Simulation summary

| crystal | space group | system | theory | remark | result |
|---|---|---|---|---|---|
| C5H4N2O3S2 | P-1, no. 2 | at a pressure of 1 GPa | rVV10 | - | lowest zone-centre optic mode frequency (negative when imaginary) 68.71 1/cm |
| C50H48N6S2 | P-1, no. 2 | - | rVV10 | doubtful | harmonic mean of the directional hole effective masses 2.287 m_0 |